Calculated properties

Formula  Symmetry  Case  Method  Formation energy per atom [eV atom⁻¹]
Sn2AsTe  R-3m  -  r²SCAN+rVV10  -0.14
Cd3TeSeS  P63mc, No. 186  -  r²SCAN+rVV10  -0.65
SrSn2O3  Pcca, No. 54  -  r²SCAN+rVV10  -2.00
In2GaAl9Sb12  Pm  -  r²SCAN+rVV10  -0.22
AlSi2O5F  P-1, No. 2  -  r²SCAN+rVV10  -3.24
Ca3Au4(BF4)2F24  P3  -  r²SCAN+rVV10  -2.15
MgCd3TeS3  P3m1, No. 156  -  r²SCAN+rVV10  -0.89
ScPt5Ga2  I4/mmm  -  r²SCAN  -0.88
FeSiAsP  Pnma, No. 62  -  r²SCAN  -0.15
Ba5NiBi2  Pbam, No. 55  -  r²SCAN  -0.71
BaSc15S16  R-3m, No. 166  treated as non-magnetic  r²SCAN  -2.11
pyrochlore calcium pyrotantalate  -  -  PBE0  -3.16